Computed values

- ordinary Si–Si bond in the vicinity of the Si(001)/Si4O5N2 interface, 1.0 Å into the Si from interface 1, total charge 0, reaction: Si-Si + H2S → Si-SH + H-Si: DFT (r2SCAN) (remark: one path at one site in one model; not checked against measurements) initial-state energy relative to the isolated neutral site and gas-phase H2S -0.05 eV, transition-state energy relative to the isolated neutral site and gas-phase H2S 1.58 eV, EFS − E(site⁰) − E(H2S, gas) 0.6 eV